Computed values

At the r2SCAN on HSE06 geometries level, a rhodium-for-germanium substitution (Rh_{Ge}) in rutile germanium oxide (charge 0, spin 1/2, about D2h symmetry) shows a net spin on all the Ge atoms of -0.01 electrons, a net spin on all the O atoms of 0.39 electrons and a net spin on all the Rh atoms of 0.62 electrons.